DFT results

Compound & Symmetry & System & Method & Remark & Result \\
\hline
SrMgInAl2 & Imm2 & - & HISS & - & DOS near E$_{F}$ (about ±0.2 eV) 0.214 states/eV per atom \\
monoclinic SiIn & Cm, monoclinic & fixed SiSn cell & r2SCAN meta-GGA & doubtful & DOS near E$_{F}$ (about ±0.2 eV) 0.391 states/eV per atom \\
cubic Mo$_{3}$Rh & Fm$\bar{3}$m, cubic & - & DFT (PBEsol) & - & DOS near E$_{F}$ (about ±0.2 eV) 1.858 states/eV per atom; mean Fermi velocity ⟨v$_{F}$⟩ 2.505 10⁵ m/s; Drude plasma energy ħω_p averaged over directions 5.634 eV; directionally averaged resistivity–mean free path product 5.051 10⁻¹⁶ Ω m² \\
orthorhombic MoZnB$_{4}$ & Immm, orthorhombic & - & HSE06 hybrid DFT & - & DOS near E$_{F}$ (about ±0.2 eV) 0.234 states/eV per atom \\
trigonal VWN & P31m, trigonal & - & DFT-LDA & - & DOS near E$_{F}$ (about ±0.2 eV) 0.739 states/eV per atom \\
tetragonal Sc$_{2}$Ge & P4/nmm, tetragonal & - & r2SCAN+rVV10 & - & DOS near E$_{F}$ (about ±0.2 eV) 0.608 states/eV per atom \\
tetragonal Ba$_{2}$CoAgC & P4/mmm, tetragonal & - & mBEEF & - & DOS near E$_{F}$ (about ±0.2 eV) 0.554 states/eV per atom \\
IrAgCu2 & P2/m & - & revTPSS & - & DOS near E$_{F}$ (about ±0.2 eV) 0.717 states/eV per atom; mean Fermi velocity ⟨v$_{F}$⟩ 3.818 10⁵ m/s \\
tetragonal In$_{2}$NiCu & P4/mmm, tetragonal & - & DFT (PBEsol) & - & DOS near E$_{F}$ (about ±0.2 eV) 0.267 states/eV per atom; mean Fermi velocity ⟨v$_{F}$⟩ 9.563 10⁵ m/s; Drude plasma energy ħω_p averaged over directions 6.728 eV; Drude plasma frequency for light polarized in the basal plane 6.835 eV; intraband plasma frequency ω$_{p}$ (E ∥ c) 6.509 eV; directionally averaged resistivity–mean free path product 11.11 10⁻¹⁶ Ω m² \\
tetragonal ordered Au$_{2}$Te$_{0.5}$Se$_{2.5}$ & I4/m, tetragonal & - & r2SCAN meta-GGA & - & DOS near E$_{F}$ (about ±0.2 eV) 0.428 states/eV per atom \\
tetragonal Hf$_{4}$GaSi & I422, tetragonal & - & DFT (PBEsol) & - & DOS near E$_{F}$ (about ±0.2 eV) 0.656 states/eV per atom; Hill shear modulus 83.58 GPa; E$_{Hill}$ 208.3 GPa; elastic stiffness coefficient c$_{11}$ 220.1 GPa; elastic stiffness coefficient c$_{12}$ 87.40 GPa; elastic stiffness coefficient c$_{13}$ 92.90 GPa \\
trigonal MnRu$_{3}$Ga$_{2}$ & P$\bar{3}$m1, trigonal & fixed MnNi$_{3}$Ga$_{2}$ cell & r2SCAN meta-GGA & - & DOS near E$_{F}$ (about ±0.2 eV) 0.494 states/eV per atom; spin polarization ratio near the Fermi energy 20.56 %; largest atomic spin magnetic moment 2.816 Bohr magnetons \\
tetragonal Ru$_{2}$GeAl & P4/mmm, tetragonal & - & r2SCAN+rVV10 & - & DOS near E$_{F}$ (about ±0.2 eV) 0.471 states/eV per atom; mean Fermi velocity ⟨v$_{F}$⟩ 5.085 10⁵ m/s \\
cubic Mg$_{3}$Ca & Pm$\bar{3}$m, cubic & - & WC & - & DOS near E$_{F}$ (about ±0.2 eV) 0.619 states/eV per atom; mean Fermi velocity ⟨v$_{F}$⟩ 7.221 10⁵ m/s \\
tetragonal Ta$_{3}$ZrW$_{2}$ & P4/mmm, tetragonal & uniaxial strain ∥ [001]: +3% & DFT-LDA & - & DOS near E$_{F}$ (about ±0.2 eV) 0.939 states/eV per atom; strain energy per atom 9.630 meV atom⁻¹; stress along the uniaxial loading direction (positive for tension) 6.030 GPa \\
orthorhombic V$_{2}$CuRuNi$_{2}$Ga$_{2}$ & C222, orthorhombic & - & DFT-LDA & - & DOS near E$_{F}$ (about ±0.2 eV) 0.869 states/eV per atom \\
monoclinic Ge$_{2}$Si$_{3}$C$_{3}$ & Pm, monoclinic & - & LDA (VWN) & - & DOS near E$_{F}$ (about ±0.2 eV) 0.169 states/eV per atom \\
tetragonal RhCu$_{5}$ & P4/mmm, tetragonal & fixed AuCu$_{5}$ cell & HSE06 hybrid DFT & - & DOS near E$_{F}$ (about ±0.2 eV) 0.460 states/eV per atom \\
Nb2Ru2CN2 & Imm2 & - & r2SCAN+SOC & - & DOS near E$_{F}$ (about ±0.2 eV) 0.437 states/eV per atom \\
Nb3Ru4Mo & P4/mmm & on the lattice of Nb3W4Mo & DFT-LDA & - & DOS near E$_{F}$ (about ±0.2 eV) 1.619 states/eV per atom \\
orthorhombic CaYPt$_{2}$ & Amm2, orthorhombic & - & SCAN+rVV10 & - & DOS near E$_{F}$ (about ±0.2 eV) 0.409 states/eV per atom; mean Fermi velocity ⟨v$_{F}$⟩ 5.434 10⁵ m/s \\
NiAu3 & P4/mmm & - & r2SCAN+rVV10 & - & DOS near E$_{F}$ (about ±0.2 eV) 0.505 states/eV per atom; mean Fermi velocity ⟨v$_{F}$⟩ 5.773 10⁵ m/s \\
orthorhombic ZrNb$_{3}$C$_{2}$N$_{2}$ & Pmmm, orthorhombic & - & HSE06 hybrid DFT & - & DOS near E$_{F}$ (about ±0.2 eV) 0.328 states/eV per atom \\
orthorhombic AlBAsSb & Pmm2, orthorhombic & uniaxial strain ∥ [001]: +3% & rSCAN & - & DOS near E$_{F}$ (about ±0.2 eV) 0.054 states/eV per atom \\